(0001) plane of low quartz (α-SiO₂) with a silanol number of 9.7 OH/nm² (all geminal), ordered monolayer of the silanetriol C8H20O3Si (O-H* + R-Si(OH)3 → O-Si(OH)2R* + H2O, R = octyl) / rev-vdW-DF2 (remark: this kind of calculation missed its lab check; the silanes aren't cross-linked) / most favorable packing density by energy per molecule (3.25 or 4.87) 3.25 molecules/nm²
gaseous HiPr-amd, 10 Pa in 100 Pa of N2, HiPr-amd: N,N'-diisopropylacetamidine / unimolecular rate theory on CCSD(T)//PBE0-D3(BJ) (remark: the same calculation in ωB97M-V missed its lab check on main-group rates; faster routes may be missing) / log10(k_tot/s⁻¹) for one-step unimolecular decomposition at 100 °C -19.5 / log10(k_tot/s⁻¹) for one-step unimolecular decomposition at 200 °C -12.6 / log10(k_tot/s⁻¹) for one-step unimolecular decomposition at 300 °C -8.0 / log10(k_tot/s⁻¹) for one-step unimolecular decomposition at 400 °C -4.2 / temperature at which the total single-step unimolecular decomposition rate constant reaches 0.01 s⁻¹ 470 °C
reaction B2* → 2 B* on Si-terminated NiSi₂(111) / harmonic transition-state theory on RPBE//rev-vdW-DF2 / base-10 logarithm of the forward reaction rate constant in s⁻¹ at 200 °C -2.9 / base-10 logarithm of the forward reaction rate constant in s⁻¹ at 300 °C -0.1 / base-10 logarithm of the forward reaction rate constant in s⁻¹ at 400 °C 1.8 / log10 of the reverse reaction rate per site in s⁻¹ at unit coverages and 300 °C 8.6
CF2 adsorbed on hydroxylated monoclinic HfO2(-111), with 2.3 terminal OH and 2.3 bridging OH per nm², coverage 0.76 per nm², intact / r2SCAN+rVV10 (remark: at best metastable, as a reacted form is lower in r2SCAN+rVV10; a bond of the surface opens) / distortion energy of the surface on adsorption 1.40 eV / deformation energy of the adsorbate 0.33 eV / interaction energy between the deformed adsorbate and the deformed surface -3.46 eV / Ec^nl contribution to E_ads -0.23 eV / change in zero-point energy upon adsorption 0.10 eV / highest adsorbate harmonic frequency 1108 cm⁻¹